First-principles data

At the HSE06 on r2SCAN geometries level, an O atom (neighbours Ga at 1.84 Å (which has 4 O), In at 2.09 Å (4 O), In at 2.17 Å (5 O); 3.3 Å from the defect) at an O vacancy holding one H (charge 0; as H on metal; the missing O was bonded to 2 In, 1 Ga and 1 Zn; nearest metals In at 2.1 Å, Zn at 2.2 Å, In at 2.3 Å, Ga at 3.2 Å and Ga at 3.4 Å) in amorphous InGaZnO4 (cooled at 270 K/ps) (remark: not checked against measurements; a learned potential made the glass; it may ionize in a larger cell; this form is never the stable one in HSE06) shows a ¹⁷O a_iso of -111 MHz, a ¹⁷O HFC tensor principal value of least magnitude of -95.0 MHz, a ¹⁷O hyperfine coupling Ayy (intermediate-magnitude principal value) of -96.0 MHz and a principal value of A(¹⁷O) with the largest magnitude of -140 MHz.

According to hybrid DFT (HSE06), V_O with 2 N substituting for 2 adjacent O, near the amorphous SiO2/amorphous InGaZnO4 interface (distance from interface 1 into the amorphous SiO2: 0.3 Å) (remark: one site in one model; this method missed its lab check) has a one third of the trace of the 29Si hyperfine tensor A, atom with the most spin, charge state -1 of -116.3 MHz.

At the PBEsol on HSE06 geometries level, a Mg-for-Zr substitution paired with a F-for-O substitution in monoclinic zirconia (P21/c, No. 14) (charge 0, spin 1/2, on the O site with 3 Zr at a mean 2.09 Å, about C1 symmetry, nucleus: Zr with 7 O at 2.03 to 2.26 Å, 2.2 Å from the atom with the most spin) (remark: this charge is never the stable one; the isotropic part lacks core polarization) shows a ⁹¹Zr anisotropic hyperfine coupling constant b (A∥ = a + 2b) of 0.40 MHz.

According to rev-vdW-DF2, cyclo[C(CH)CHCHCHCH] adsorbed on Rh(100) has a minimum adsorbate–surface C–Rh distance of 2.07 Å and a length of the longest C-C bond within the adsorbed species of 1.49 Å.

According to HSE06 ΔSCF on r2SCAN+rVV10 geometries, an O atom (in Cl2MoO2; bonded to Mo) of reacted MoO2Cl2 (inserted into a surface Ge-Ge bond) on Ge(100)-(2×1) with two H atoms per dimer, one at each end (adsorption density 0.78 nm⁻²) (remark: not checked against measurements; other products may be lower; less sure, as electrons probably drifted into a level that the hole pulls down) has a ΔBE(O 1s) vs. O bonded to Mo in MoO2Cl2(g) of -2.91 eV.

At the LAK on r2SCAN geometries level, a Zn atom (bonded to 4 O at 1.90 to 2.00 Å) in amorphous 1:4:1 indium-gallium-zinc oxide (sample 6, generated by quenching, no defect introduced) (remark: such values missed their lab check; a learned potential made the glass) shows a nuclear quadrupole coupling constant C_Q of ⁶⁷Zn of -13.4 MHz.

At the DFT (LDA) level, polar orthorhombic (Pca21) ZrO2 with Lu on 6.25% of the cation sites and compensating vacancies on 1.56% of the O sites (clamped to the polar phase's (111) plane at -2% biaxial strain, in its own lowest orientation, one quasi-random Zr30Lu2O63 cell) (remark: not checked against measurements) shows a ΔE vs. polar Pca21 film of -0.7 meV per formula unit.

At the DFT-PBEsol level, Ni diffusion along the coincidence interface of Cu(111) with β-Si3N4(0001) (matched at 9:1 surface cells, rotated by 0°, Si3N4 strained by -0.3% and -0.3%) (remark: the same calculation in r2SCAN missed its lab check; an idealized interface) shows an Em of the Ni–vacancy complex on Cu sites, ∥ [-101] of 1.35 eV, an Em of the Ni–vacancy complex on Cu sites, ∥ [1-21] of 1.35 eV, a migration energy of the Ni interstitial or interstitialcy along [-101] of 2.36 eV and a migration energy of the Ni interstitial or interstitialcy along [1-21] of 2.36 eV.